{"compound": "NbW3S2Se6", "space_group": "P-6m2, No. 187", "method": "MS0", "density of states N(E) averaged over approximately E_F ± 0.4 eV [states/eV per atom]": 0.190}
{"compound": "InSb", "space_group": "Cmcm", "system": "-0.5% biaxial strain in the (010) plane", "method": "DFT (LDA)", "density of states N(E) averaged over approximately E_F ± 0.4 eV [states/eV per atom]": 0.408}
{"compound": "RePt3S8", "space_group": "C2/m, No. 12", "method": "vdW-DF-C09", "density of states N(E) averaged over approximately E_F ± 0.4 eV [states/eV per atom]": 0.407, "spin polarization P close to the Fermi level [%]": 2.07, "largest single-site spin moment (m_max) [μ_B]": 1.128}
{"compound": "Hf2MnCdC", "space_group": "P4/mmm, No. 123", "method": "DFT (r2SCAN)", "remark": "doubtful: a missing or small moment may come from starting with too little spin, or none", "density of states N(E) averaged over approximately E_F ± 0.4 eV [states/eV per atom]": 0.484}